Computed values

| compound | symmetry | theory | result |
|---|---|---|---|
| FeNi₅ | Cmmm | DFT-r2SCAN | rms vibrational amplitude of iron along a single axis at T = 0 K 0.039 Å; rms vibrational amplitude of nickel along a single axis at T = 0 K 0.039 Å |
| Ba2TeSe | R-3m | r2SCAN+rVV10 | rms vibrational amplitude of barium along a single axis at T = 0 K 0.041 Å; rms vibrational amplitude of tellurium along a single axis at T = 0 K 0.042 Å; rms vibrational amplitude of selenium along a single axis at T = 0 K 0.047 Å |
| silver aluminium sulfide (AgAlS₂) | Pna2₁ | DFT-r2SCAN | rms vibrational amplitude of silver along a single axis at T = 0 K 0.054 Å; rms vibrational amplitude of aluminum along a single axis at T = 0 K 0.052 Å; rms vibrational amplitude of sulfur along a single axis at T = 0 K 0.053 Å |
| hexagonal Fe₃Sn | - | DFT-r2SCAN | rms vibrational amplitude of iron along a single axis at T = 0 K 0.045 Å; rms vibrational amplitude of tin along a single axis at T = 0 K 0.035 Å |
| HoGaO₃ | Pnma | DFT-r2SCAN | rms vibrational amplitude of holmium along a single axis at T = 0 K 0.030 Å; rms vibrational amplitude of gallium along a single axis at T = 0 K 0.034 Å; rms vibrational amplitude of oxygen along a single axis at T = 0 K 0.053 Å |
| NaCoF₃ | Pnma | r2SCAN+U | rms vibrational amplitude of sodium along a single axis at T = 0 K 0.069 Å; rms vibrational amplitude of cobalt along a single axis at T = 0 K 0.041 Å; rms vibrational amplitude of fluorine along a single axis at T = 0 K 0.066 Å |
| ScZn₁₂ | I4/mmm | DFT-r2SCAN | rms vibrational amplitude of scandium along a single axis at T = 0 K 0.049 Å; rms vibrational amplitude of zinc along a single axis at T = 0 K 0.048 Å |
| RbErZnTe3 | Cmcm | r2SCAN+rVV10 | rms vibrational amplitude of rubidium along a single axis at T = 0 K 0.057 Å; rms vibrational amplitude of erbium along a single axis at T = 0 K 0.038 Å; rms vibrational amplitude of zinc along a single axis at T = 0 K 0.051 Å; rms vibrational amplitude of tellurium along a single axis at T = 0 K 0.041 Å |